Calculated properties

Compound & Symmetry & System & Method & Remark & Result \\
\hline
W(001)/Hf0.5Zr0.5O2 (orthorhombic)/W(001) + 6.0 O/nm² & - & W atom (bonded to 1 N at 1.90 Å, 1 O at 1.94 Å and 5 W at 2.61 to 3.27 Å; bonded to the added N; in the electrode's outer plane that the polarization points towards) at interstitial N (in the electrode's outer plane that the polarization points towards) in a stack & r2SCAN ΔSCF & atoms' shifts narrowly missed their lab check; one small model of the interface; the stack has a lower, rebuilt form; atoms move off their sites & W 4f core-level shift relative to the same atom in the defect-free structure 0.47 eV \\
protolytic elimination of HF from Pt(NH2)F5 + NH3 to form Pt(NH2)2F4 in the gas phase & - & - & r2SCAN-D4 on a saddle from the learned potential OrbMol-v2 & not checked against measurements; DFT didn't confirm this saddle; strong spin-orbit coupling is left out & electronic energy of the singlet transition state relative to the separated reactants -13.9 kJ mol⁻¹ \\
protonic defect bonded to O at the (110) 180° domain wall of ferroelectric orthorhombic Hf0.5Zr0.5O2 (space group Pca2₁) & - & tetragonal pattern flipped across the wall, polar layers aligned, layered cation order alternating along c, q = +1, site (0.25, 0.75, 0.25) in the non-polar parent cell, 3-coordinated O site, 74 Å² of wall per defect, O passing through the cation plane as the wall moves & PBEsol on r2SCAN+rVV10 geometries & not checked against measurements; depends on the cell's width; uncorrected for its images' field, which can attract the wall & energy barrier for the domain wall to step through the defect in the easier direction 0.185 eV; domain-wall step barrier through the defect, harder direction 0.270 eV; largest overall uphill energy for the domain wall to get past the defect, easier of the two directions 0.398 eV; maximum cumulative energy rise as the domain wall passes the defect, harder direction 0.398 eV \\
antipolar orthorhombic (Pbca) Hf0.5Zr0.5O2 with Se on 1.56% of the anion sites & - & stress-free, one quasi-random Hf16Zr16O63Se cell & DFT-PBEsol & not checked against measurements & energy relative to the polar orthorhombic Pca2_1 phase -14.4 meV per formula unit \\
rhombohedral BaTiO3 & R3m & Zr on Ti's site & DD-RSH-CAM & this charge state isn't settled & r_min(Zr–O), charge state q = +2 1.96 Å; off-centre displacement of the Zr atom at charge +2 0.35 Å; r_min(Zr–O), charge state q = +1 2.03 Å; off-centre displacement of the Zr atom at charge +1 0.19 Å; r_min(Zr–O), charge state q = 0 2.04 Å; off-centre displacement of the Zr atom at charge 0 0.18 Å \\
bond scission SiH2I2* → SiHI2* + H* on Ru/Si-terminated CsCl-structure RuSi(110) bearing 6.2 coadsorbed CO per nm² & - & simulation cell of 0.97 nm² in the surface plane & harmonic transition-state theory on RPBE//rev-vdW-DF2 & it may split as it lands; the reactant is unbound in this method, so this means little & decadic logarithm of the forward rate coefficient in s⁻¹ at 200 °C 7.0; decadic logarithm of the forward rate coefficient in s⁻¹ at 300 °C 8.1; decadic logarithm of the forward rate coefficient in s⁻¹ at 400 °C 8.8 \\
wurtzite GaN & #186 & pair made of an aluminum substitutional on gallium and a gallium vacancy, overall spin moment 2 μB when the defect charge is +1, 3 μB when it is 0, metastable arrangement when it is +1 & HISS & may be a broken-symmetry spin state; the spin is unsure; such values missed their lab check & relaxation energy in charge state +1, from the equilibrium geometry of charge state 0 0.73 eV; Huang–Rhys factor on the q = +1 potential energy surface, starting from the q = 0 structure 16; energy of the effective phonon mode at charge +1, 1D configuration coordinate for the +1/0 transition 40 meV; relaxation energy in charge state 0, from the equilibrium geometry of charge state +1 0.59 eV; Huang–Rhys factor on the q = 0 potential energy surface, starting from the q = +1 structure 13; energy of the effective phonon mode at charge 0, 1D configuration coordinate for the +1/0 transition 40 meV \\
amorphous In-Ga-Zn oxide (In:Ga:Zn = 2:1:1) & - & O atom (bonded to 4 In; 3.55 Å from the defect) at an O vacancy with one H 2.3 Å away (charge -1; as H on metal; the missing O was bonded to 1 In and 2 Ga; the metals nearest to the vacant site are Ga at 1.7 Å, In at 1.7 Å, Ga at 2.2 Å, Zn at 3.2 Å and In at 3.2 Å) & HSE06 on r2SCAN geometries & such values missed their lab check; a learned potential made the glass; it may ionize in a larger cell; metals trap two of the electrons, and in HSE06 such forms are almost never as stable as charge +1 & NQCC C_Q for ¹⁷O -2.67 MHz \\
H at an interstitial site in amorphous Ga-Zn oxide (Ga:Zn = 1:1 at. ratio) & - & 162-atom supercell, sample 4 & r2SCAN + transition-state theory & a learned potential made the glass; the activation energy is too high, to judge by measurements & activation energy of the defect's diffusivity at charge +1, 100 to 400 °C 0.97 eV; log10 of the diffusion pre-exponential factor D0 in cm²/s, charge state +1, 100 to 400 °C -2.1 \\
3C-SiC & #216 & fluorine substitutional on carbon, charge state +2, 1 unpaired electron, free-carrier scattering neglected, defect concentration 1 × 10²⁰ cm⁻³ & PBEsol (partly with r2SCAN force constants) + T-matrix and Boltzmann transport & the same calculation in r2SCAN missed its lab check on dopants that give free carriers; leaves out scattering by the defect's spin or reorientation; may not be converged in the phonon mesh; from a small supercell, whose images affect the defect strongly; rough, as an atom is too loosely held to be harmonic & lattice thermal conductivity at 300 K with defect scattering from the mass difference only 465 W/(m·K) \\
bare Pt(111) & - & ordered monolayer of the carboxylic acid C12H22O2 (R-COOH → RCOO* + ½ H2, R = undec-10-enyl), 3.75 molecules per nm², 1 per cell & r2SCAN+rVV10 on rev-vdW-DF2 geometries & this kind of calculation missed its lab check; such changes were mostly too negative & work-function modification Δϕ due to the coating -1.66 eV \\
a single Pt adatom on Mg(0001) & - & - & transition-state theory on PBEsol & the same calculation in r2SCAN+rVV10 missed its lab check on barriers; the adatom is metastable, as it's lower once it enters or rearranges the surface; the prefactor is assumed, and may be tenfold off & rate constant kex(25 °C) per path for exchange with a surface atom 6.8e+09 s⁻¹; rate constant kex(100 °C) per path for exchange with a surface atom 3.4e+10 s⁻¹; rate constant kex(250 °C) per path for exchange with a surface atom 2.2e+11 s⁻¹; rate constant kex(400 °C) per path for exchange with a surface atom 6.9e+11 s⁻¹ \\
a free-standing (001) film of 6 cation layers cut from monoclinic (P21/c) Hf0.5Zr0.5O2 & - & Hf and Zr in alternate planes, 2×1 cell, bare, doped with 1 Ta for Hf and 1 N for O per 53 Å² cell, dopants in the second cation layer at the face with the lower vacuum level before doping & r2SCAN+rVV10 & not checked against measurements & mean Ta ECoN 5.6; average bond length around tantalum 2.026 Å; average Bader charge on the tantalum atoms 2.87 e; mean N–cation coordination number 4; average bond length around nitrogen 2.170 Å; average Bader charge on the nitrogen atoms -1.64 e \\
amorphous Hf2Si2O5N2 & - & reaction Hf-O + NH3 → Hf-NH2 + H-O of one molecule with one Hf-O bond, at one 2.24 Å bond picked for a low transition state, with the attacked Hf bonded to 6 O, and the leaving O to 1 Si and 2 Hf at angles of 98° and 142° to the bond & transition-state theory on r2SCAN+rVV10 & not checked against measurements; a learned potential made the glass; other bonds change too; the search is unsure in glasses with a metal; includes the molecule's move from another atom, where it may react more easily; no tunnelling or back reaction & log10 of the rate constant in s⁻¹ from the pre-reaction complex at 400 °C 11.5; log10 of the rate constant in s⁻¹ from the pre-reaction complex at 900 °C 12.2 \\
Ga-Zn-O in the amorphous phase (Ga:Zn at. ratio 1:5) & - & Zn atom (bonded to 3 O; to 4 O without the defect; 2.48 Å from the defect) at an O vacancy (charge 0; the missing O was bonded to 2 Ga and 1 Zn; nearest metals Ga at 1.6 Å, Ga at 1.8 Å, Zn at 2.5 Å, Zn at 3.0 Å and Zn at 3.4 Å) & DFT-r2SCAN & such values missed their lab check; a learned potential made the glass & zinc-67 quadrupolar coupling C_Q 44.2 MHz; η (EFG) 0.56 \\
rearranged form of fluorinated hexagonal La2O3(0001), with F, after adsorbing 5.0 HF per nm² & - & reaction HF(g) → HF(surface, split or whole), lateral cell area of 1.20 nm² & HSE06//r2SCAN+rVV10 & not checked against measurements; a rebuilt layer, which a real surface needn't reach & mean energy change of the reaction on going from zero to this coverage -1.48 eV; coverage-averaged reaction energy, 3.3 nm⁻² → this coverage -1.81 eV \\
the aqueous cleavage of the Si-O bond of SiF3-OHf(OH)3 (a cluster model of a silicate of Hf) by water (helped by H3PO4) & - & 3 further explicit waters, etchant at 1 mol/L, an alternative to the lowest path found, associative path & ωB97M-V/SMD//B3LYP-D4 & this method missed its lab check; rough, as a constrained structure stands in for a saddle; the metal has fewer neighbors than in many solids, so may react far more easily than its film; the metal may hold too few waters; forms with a further bridge, which can be much lower, were left out & ΔG‡ at 25 °C (maximum rise in G from the reactants or any prior minimum) 55.8 kJ mol⁻¹ \\
cluster of 3 magnesium atoms on an octahedrally coordinated (1T) HfS2 monolayer & - & unreacted on the surface & rev-vdW-DF2 & the same calculation in r2SCAN+rVV10 missed its lab check & E(heaped or upright) − E(flat-lying) -0.12 eV \\
MgO(100) with each replaced O exchanged for 2 F, 2.8 per nm², starting from the bare surface & - & recoil ejection of MgF from the surface, kick along the outward normal to the group MgF as a whole with ligands that it shared with its neighbours, which has 3 Mg-F and 1 F-Mg bonds to the surface and whose Mg is outermost, 1.41 nm² cell at 0 K & DFT-r2SCAN & not checked against measurements & frozen-fragment dissociation energy for loss of neutral MgF 10.97 eV \\
amorphous GeSe & - & reaction Ge-Ge + HF → Ge-F + H-Ge of one molecule with one Ge-Ge bond, at one 2.5 Å bond picked for a low product, with the attacked Ge bonded to 3 Se and 1 Ge, and the leaving Ge to 4 Ge at angles of 82°, 107° and 112° to the bond & rev-vdW-DF2 on r2SCAN+rVV10 geometries & barely checked against measurements; a learned potential made the glass; probably about 0.2 eV too low, to judge by coupled cluster on molecules & energy of the transition state with respect to the separated reactants (free molecule and glass) 1.29 eV; ΔE‡ relative to the molecule's lowest minimum beside the bond 1.14 eV \\
gaseous CrO2(NMe2)2 & - & name: bis(dimethylamido)dioxochromium & ωB97M-V//ωB97X-D3(BJ) & - & ΔE_relax (anion, neutral geometry → anion geometry) -0.81 eV \\
F loss from MoF6* to give MoF5* and F* on the Si-terminated (110) facet of Mo3Si already carrying 17.7 Mo adatoms per nm² & - & simulation cell of 1.35 nm² in the surface plane & rev-vdW-DF2 & this method missed its lab check on clean surfaces' barriers; no saddle, as the path falls straight to the products & highest energy on the proposed pathway, relative to the vapour-phase reactant -5.54 eV \\
transition state in the aqueous cleavage of the Si-Si bond of Si(SiH3)F2-SiH3 (a cluster model of silicon) by water & - & 1 further explicit water, in pure water, direct path with no adduct; at this point: Si-O forms, Si-Si breaks and H transfer & B3LYP-D4/C-PCM & - & Si–Si_LG distance (LG: leaving group) 3.369 Å; imaginary frequency magnitude 109 cm^-1; bond-forming Si–O distance 1.663 Å; attack angle relative to the bond to the leaving group 72 ° \\
PtAl2 & Fm-3m & fluorite-type structure, in tension along [221], other stresses relaxed & DFT-r2SCAN & past the first instability in r2SCAN & tensile Cauchy stress σ at a strain of 12.5% 13.3 GPa; tensile Cauchy stress σ at a strain of 15% 15.1 GPa; tensile Cauchy stress σ at a strain of 17.5% 16.2 GPa; tensile Cauchy stress σ at a strain of 18.8% 16.5 GPa; tensile Cauchy stress σ at a strain of 20% 16.7 GPa; tensile Cauchy stress σ at a strain of 22.5% 18.0 GPa \\
CdTe (F-43m) with Cl on 1.56% of the Te sites (2.3×10²⁰ cm⁻³) & - & periodic array of neutral dopants, at the undoped r2SCAN+rVV10 lattice, no spin-orbit coupling & LAK on r2SCAN geometries & not checked against measurements & Fermi level relative to the conduction band minimum of the undoped host at the same electron concentration with a jellium background 0.747 eV \\
Mo(110)/m-HfO2(010)/Mo(110) (+5.6 O/nm²) & - & O atom (bonded to 1 Hf at 2.10 Å and 3 Mo at 2.11 to 2.29 Å; 2.2 Å from the defect's centre; 1.5 Å into the monoclinic HfO2(010) from the electrode's outer plane) at an O vacancy (1.7 Å into the monoclinic HfO2(010) from the electrode's outer plane) in a stack & LAK ΔSCF on r2SCAN geometries & atoms' shifts narrowly missed their lab check; one small model of the interface; the shift's zero is unsure by a few tenths of an eV & O 1s binding energy minus its mean over atoms 3 to 5.5 Å from the metal in monoclinic HfO2(010) without the defect -0.40 eV \\
Ir(111) with 0.25 ML of O in fcc hollows, (2×2) & - & band of the bend of CH bonded to two C and Ru (mixed with the C-C stretch of CH bonded to two C and Ru; the 4th highest in wavenumber of 6 such; 6 modes per cell) at the reacting site after the step Ru(EtCp)2 → C14H17Ru* + H* (Ru(EtCp)2 dissociates at a C-H bond of an ethyl's CH3), lateral cell size 1.0 nm² & rev-vdW-DF2 & not checked against measurements; the product may have lower forms & out-of-plane IR intensity per cell 3.1 km/mol \\
freestanding (210)-oriented antipolar Pbca Hf0.5Zr0.5O2 thin film with a thickness of 8 cation layers & - & Miller indices referred to a 10.0 × 5.2 × 5.1 Å cell, alternating Hf and Zr planes, 6 H2O adsorbed per 73 Å² cell on each surface & PBEsol on r2SCAN+rVV10 geometries & not checked against measurements; sensitive to the arrangement of H & abs. face-to-face vacuum-level offset 0.15 eV \\
initially bare Au(100), after adsorbing 17.8 S per nm² & - & reaction 1/2 S2(g) → S(surface), 1.34 nm² cell & RPBE//r2SCAN+rVV10 & r2SCAN+rVV10 missed its lab check; a rebuilt layer, which a real surface needn't reach & mean energy change of the reaction on going from zero to this coverage -0.59 eV; coverage-averaged reaction energy, 11.9 nm⁻² → this coverage -0.48 eV \\
rhombohedral Bi3SbTe6 & #166 & interstitial tantalum, ordered alloy & r2SCAN+rVV10 & - & r_min(Ta–Te), charge state q = +5 2.67 Å; r_min(Ta–Sb), charge state q = +1 2.75 Å \\
reaction NiCp(NO)* → Ni(cyclo[CCHCHCHCH])(NO)* + H* on Ni/Si-terminated NiSi(111) precovered with 2.6 Si per nm² & - & simulation cell of 1.16 nm² in the surface plane & harmonic transition-state theory on r2SCAN+rVV10//rev-vdW-DF2 & the same calculation in rev-vdW-DF2 missed its lab check on clean surfaces' barriers; may be too fast, as any rise to the separated fragments isn't counted & log10 of the probability of reaction per surface impingement from the gas at 300 °C 0.0 \\
amorphous SiO2 slab with 2.1 –OSiMe3/nm² and 2.1 OH/nm² on its surface & - & F atom (bonded to Hf; one of 4 alike) of intact adsorbed HfF4, θ = 0.69 nm⁻² & r2SCAN ΔSCF on r2SCAN+rVV10 geometries & not checked against measurements; one small patch, and a learned potential made the glass; the surface is metastable, as it has a lower form & F 1s binding energy minus that of F bonded to Hf in gaseous HfF4 -3.01 eV; F 1s BE shift, initial-state part (reference: F bonded to Hf in gas-phase HfF4) -1.87 eV; final-state component ΔE_final of the F 1s shift from F bonded to Hf in HfF4 gas -1.14 eV \\